Calculated properties

Within r2SCAN+rVV10, lone aluminum atom on a free-standing one-layer 1T-ZrS₂ membrane with one missing S atom in the top face (adsorption geometry, approach from the underside) is found to have a Bader charge on the Al atom of 1.03 e, a Hirshfeld spin moment of Al of 0.01 μB, a total spin magnetic moment of 3 μB and a shortest Al-S distance of 2.58 Å.
Al on Ru's site at the top of the slip by 1/3[-12-10] on (10-10) in Ru (P63/mmc) was studied in r2SCAN, where its Bader charge on Al at the site closest to the fault plane equals 1.91 e, its nearest-neighbor distance of Al on the site nearest the fault plane equals 2.543 Å, its Bader charge of Al far from the fault equals 2.04 e, its shortest interatomic distance to Al at a site far from the fault equals 2.664 Å and its defect relaxation volume away from the fault, in the bulk-like region equals 0.8 Å^3.
The complex formed by substitutional Al on the Hf site and an O-site vacancy (Al_Hf–V_O) in hafnium zirconate (Pc) (polar orthorhombic phase, Hf and Zr in alternate (001) planes, charge +1, on the O site with 2 Hf at 2.04 to 2.13 Å and 1 Zr at 2.17 Å, atom: Al with 5 O at 1.83 to 1.93 Å, part of the defect) was studied in r2SCAN, where its ground-state q_Bader(Al) equals 2.49 e.
Within r2SCAN, platinum dialuminide (Fm3̄m) (C1 (fluorite) crystal structure) is found to have a Bader charge of Al (on the site beside 4 Pt and 6 Al) of 1.93 e and a Bader charge of Pt (on the site beside 8 Al) of -3.87 e.